Calculated properties

Fe2VO5 (C2/c), transition: Néel by r2SCAN+U fit to orders -> mean-field Néel temperature T_N from energy mapping 423 K, θ<sub>CW</sub> (fit to energies of magnetic configurations) -189 K, spin-wave bandwidth from exchange constants fitted to magnetic orderings 59 meV, magnon velocity from energy mapping 15.1 km/s
CoF3 (C2/c), transition: Néel by r2SCAN+U fit to orders, mean field -> mean-field Néel temperature T_N from energy mapping 522 K
BaFe<sub>2</sub>Se<sub>2</sub>S<sub>2</sub> (C2/m), transition: Néel by r2SCAN fit to orders, mean field -> mean-field Néel temperature T_N from energy mapping 2594 K
RbCoO<sub>2</sub> (I-42d), transition: Néel by r2SCAN+U fit to orders -> mean-field Néel temperature T_N from energy mapping 1158 K, θ<sub>CW</sub> (fit to energies of magnetic configurations) -1452 K, spin-wave bandwidth from exchange constants fitted to magnetic orderings 150 meV, magnon velocity from energy mapping 47.3 km/s
cobaltkieserite (CoSO<sub>4</sub>·H<sub>2</sub>O), transition: Néel by r2SCAN+U fit to orders -> mean-field Néel temperature T_N from energy mapping 23 K, θ<sub>CW</sub> (fit to energies of magnetic configurations) -21 K, spin-wave bandwidth from exchange constants fitted to magnetic orderings 4 meV, magnon velocity from energy mapping 1.8 km/s
CrO (chromous oxide) (C2/m), transition: Néel by r2SCAN+U fit to orders, mean field -> mean-field Néel temperature T_N from energy mapping 589 K
MgMnCl<sub>4</sub> (Fdd2), transition: Néel by r2SCAN+U fit to orders, mean field -> mean-field Néel temperature T_N from energy mapping 52 K